DFT results

formula; case; method; remark; surface stress along the 5.18 Å cell edge (tensile positive) [N/m]; surface stress f⊥ (perpendicular to the 5.18 Å cell edge, positive for tension) [N/m]; magnitude of the surface shear stress along the 5.18 Å cell edge [N/m]
t-Hf₀.₅Zr₀.₅O₂ (100) slab in vacuum (P42/nmc, 8 cation layers); indexed on a 3.6 × 3.6 × 5.2 Å cell, Hf and Zr in alternate planes, with 1 HF taken up on each face per 37 Å² cell; r2SCAN+rVV10; "not checked against measurements; it may have no barrier to the lower form; only metastable"; -1.23; 2.28; 0.67